Simulation summary

3C-SiC (F-43m, No. 216), W replacing Si, N$_{defect}$ = 1e20 cm^-3, charge state +2, free-carrier scattering omitted by r²SCAN + T-matrix and Boltzmann transport (remark: this method missed its lab check on dopants that give free carriers; the defect's scattering is probably a little low) => phonon thermal conductivity at room temperature with defect-induced force-constant changes but no mass difference 347 W m⁻¹ K⁻¹